DFT results

Q: What does HSE06 give for the (100) tetragonal Au$_{3}$Mg$_{5}$ surface (I4/mcm) (thickness t = 10.6 Å)?
A: The density of states within about 0.2 eV of the Fermi energy is 0.336 states/eV per atom.

Task: estimate the HSE06 result for Rb2LiRhH6 (P-3m1).
Answer: unit cell dimension a 5.993 Å, c-axis lattice parameter 4.918 Å, ρ 3.114 g/cc, mean nearest-neighbour distance 1.966 Å and shortest nearest-neighbor distance 1.668 Å

Task: estimate the HSE06 result for a neutral native yttrium interstitial in monoclinic BiYK$_{2}$S$_{4}$ (P2/m) (32 atoms per supercell, pure elements as reference) (remark: doubtful: it includes the strain energy of another functional's geometry).
Answer: defect formation enthalpy ΔH$_{f}$ -0.69 eV

Q: What does r²SCAN+SOC give for cubic AlCuIrHf (F$\bar{4}$3m)?
A: The density of states within about 0.2 eV of the Fermi energy is 0.578 states/eV per atom and the mean Fermi velocity ⟨v$_{F}$⟩ is 4.084 10⁵ m/s.

Task: estimate the PET-OMat-S (machine-learned potential) result for Pb substituting for Ge in Co5Ge3 (P63/mcm) (1 in 12).
Answer: substitution energy E$_{sub}$ 2.36 eV

Q: What does rVV10 give for a neutral native tellurium interstitial in triclinic Ga$_{8}$Te$_{3}$SeS$_{4}$ (P1) (32-atom supercell)?
A: The calculated width of the largest electronic gap close to E$_{F}$ is 0.234 eV and the calculated E$_{LUMO}$ − E$_{HOMO}$ is 0.234 eV.

Q: What does WC give for the (100) surface of Ti2Pt3Zn (C2/m) (12.3 Å film)?
A: The net magnetization is 0.07 Bohr magnetons per atom.

Task: estimate the r2SCAN result for an aluminum atom occupying a magnesium lattice site (site 3 of 4) in monoclinic Sn$_{6}$Pd$_{5}$Mg$_{4}$ (Cm) (1/12 substitution).
Answer: density of states within about 0.4 eV of the Fermi energy 0.370 states/eV per atom

Task: estimate the PBEsol result for tetragonal PtCoSr$_{2}$O$_{6}$ (I4/m).
Answer: calculated band gap 0.00 eV

Q: What does rVV10 give for neutral antisite manganese on the sulfur sublattice (next to 3 Mn) in rhombohedral PtMn$_{3}$S$_{8}$ (R$\bar{3}$m) (24-atom supercell) (remark: doubtful: the moment doesn't fit the electron count, so bands are partly filled on this k-mesh)?
A: The calculated E$_{LUMO}$ − E$_{HOMO}$ is 0.000 eV.

Task: estimate the PBEsol result for monoclinic AuNaI$_{3}$ (C2/m).
Answer: volume per atom 34.8 A^3/atom

Q: What does MGGAC give for a bismuth atom occupying an iridium lattice site in hexagonal Al$_{3}$Ir (P6$_{3}$/mmc) (dopant: Bi, 25%)?
A: The density of states within about 0.4 eV of the Fermi energy is 0.209 states/eV per atom.